DFT results

## scheelite-type sodium perrhenate
r2SCAN+rVV10 results
density: 5.68 g/cm³
energy above competing phases: -191 meV/atom
cohesive energy: 5.42 eV/atom
experimental value: density = 5.39 g/cm³

## Y₃H₂Te₃ (R3̄m, #166)
r2SCAN+rVV10 results
density: 6.17 g/cm³
cohesive energy: 4.49 eV/atom
states at Fermi level: 0.276 per eV per atom

## NaTlBi₂S₄ (P2/m, #10)
r2SCAN+rVV10 results
density: 6.33 g/cm³
energy above competing phases: 21 meV/atom
cohesive energy: 3.29 eV/atom

## Li₃YBi₂Se₂S₄ (P3̄m1, #164)
r2SCAN results
density: 5.11 g/cm³
energy above competing phases: 12 meV/atom
cohesive energy: 3.78 eV/atom

## Ce2AsON (P3m1)
r2SCAN results
density: 6.91 g/cm³
energy above competing phases: -13 meV/atom
cohesive energy: 5.95 eV/atom

## Rb₂Cd₃ (P3̄, #147)
r2SCAN+rVV10 results
density: 3.48 g/cm³
cohesive energy: 1.14 eV/atom
states at Fermi level: 0.441 per eV per atom

## Ca₂PtI₂ (R3̄m, #166)
r2SCAN results
density: 5.12 g/cm³
energy above competing phases: 157 meV/atom
cohesive energy: 3.82 eV/atom

## LiAgF₄ (Ibam, #72)
r2SCAN results
density: 4.41 g/cm³
cohesive energy: 3.20 eV/atom

## Sc3Ir4In (Im-3m)
r2SCAN results
density: 12.81 g/cm³
energy above competing phases: 3 meV/atom
cohesive energy: 6.30 eV/atom
states at Fermi level: 0.11 per eV per atom

## Mn₃SnTe₄ (R3̄m, #166)
r2SCAN+rVV10 results
density: 6.34 g/cm³
cohesive energy: 3.44 eV/atom

## CrSe (chromium(II) selenide) (Cccm, #66)
r2SCAN+rVV10 results
density: 4.92 g/cm³
energy above competing phases: 171 meV/atom
cohesive energy: 3.78 eV/atom
experimental value: CrSe (P63/mmc): density = 6.1 g/cm³

## La₂RuCuI (R3m, #160)
r2SCAN results
density: 6.77 g/cm³
energy above competing phases: 28 meV/atom
cohesive energy: 4.56 eV/atom
states at Fermi level: 0.66 per eV per atom

## Pd₂ZnSb (Fm3̄m, #225)
r2SCAN results
density: 10.13 g/cm³
energy above competing phases: 143 meV/atom
cohesive energy: 3.42 eV/atom
states at Fermi level: 0.32 per eV per atom

## Cs2K5O2I3 (I4/mmm)
r2SCAN+rVV10 results
density: 3.49 g/cm³
energy above competing phases: 1 meV/atom
cohesive energy: 2.86 eV/atom

## K₂TiP₂ (Ibam, #72)
r2SCAN+rVV10 results
density: 2.17 g/cm³
energy above competing phases: 3 meV/atom
cohesive energy: 3.59 eV/atom

## LaMgSb₂ (P4/nmm, #129)
r2SCAN+rVV10 results
density: 6.05 g/cm³
cohesive energy: 3.83 eV/atom
states at Fermi level: 0.35 per eV per atom

## CdGa2Ge2Te2I2 (P-3m1)
r2SCAN+D4 results
density: 5.46 g/cm³

## LaRh3C (Pm-3m)
r2SCAN results
density: 10.02 g/cm³
energy above competing phases: 39 meV/atom
states at Fermi level: 0.18 per eV per atom

## half-Heusler VRuSb (F4̄3m, #216)
r2SCAN results
density: 8.39 g/cm³
energy above competing phases: 14 meV/atom
cohesive energy: 4.82 eV/atom

## ordered Zr₀.₅Ti₀.₅O₂ (I4₁/amd, #141)
r2SCAN results
density: 4.57 g/cm³
energy above competing phases: 95 meV/atom
cohesive energy: 7.06 eV/atom
experimental value: Zr0.5Ti0.5O2 (orthorhombic, Pbcn): density = 5.15 g/cm³ (theoretical density from unit cell)

## RbC3 (P-3m1)
r2SCAN results
density: 2.50 g/cm³
energy above competing phases: 24 meV/atom
cohesive energy: 5.92 eV/atom
states at Fermi level: 0.40 per eV per atom

## ReRhPt (Pnma, #62)
LDA results
density: 19.25 g/cm³
states at Fermi level: 0.61 per eV per atom

## Ra₈ZrSn₃O₁₆ (Immm, #71), non-spin-polarized
r2SCAN results
density: 8.50 g/cm³
cohesive energy: 5.28 eV/atom

## Al2S3 (R-3c)
r2SCAN+rVV10 results
density: 2.91 g/cm³
energy above competing phases: 28 meV/atom
cohesive energy: 4.58 eV/atom
experimental value: density = 2.36 g/cm³ (γ); Al2S3 (P61): cohesive energy = 4.59 eV per atom (heats of formation)

## MgAuIn (F-43m)
PBE results
density: 8.03 g/cm³
energy above competing phases: -1 meV/atom
cohesive energy: 2.69 eV/atom
states at Fermi level: 0.41 per eV per atom

## KAsF₆ (potassium hexafluoroarsenate) (R3̄m, #166)
r2SCAN+rVV10 results
density: 3.51 g/cm³
cohesive energy: 3.85 eV/atom

## La₂CBr₂ (P3̄m1, #164)
r2SCAN+rVV10 results
density: 5.29 g/cm³
cohesive energy: 5.22 eV/atom

## Nb2MoGe (P42/mmc)
r2SCAN results
density: 9.04 g/cm³
energy above competing phases: 69 meV/atom
cohesive energy: 5.92 eV/atom
states at Fermi level: 0.47 per eV per atom

## CaMg₂GaN₃ (R3m, #160)
r2SCAN results
density: 3.70 g/cm³
energy above competing phases: 80 meV/atom
cohesive energy: 4.06 eV/atom

## ThPt (Cmcm)
r2SCAN results
density: 14.37 g/cm³
energy above competing phases: -135 meV/atom
cohesive energy: 7.12 eV/atom
states at Fermi level: 0.61 per eV per atom

## ScAl₂B₄ (Immm, #71)
PBEsol results
density: 3.47 g/cm³
states at Fermi level: 0.10 per eV per atom

## KGeI3 (P21)
r2SCAN+rVV10 results
density: 4.39 g/cm³
cohesive energy: 2.72 eV/atom